[GGA-PBEsol] Nb2Fe3Co [P63/mmc]: volume = 12.4 Å³ per atom
[rMS-RPBEl] PbH3F [Pnma] (remark: doubtful): hole mass (harmonic mean over directions) = 5.558 m_e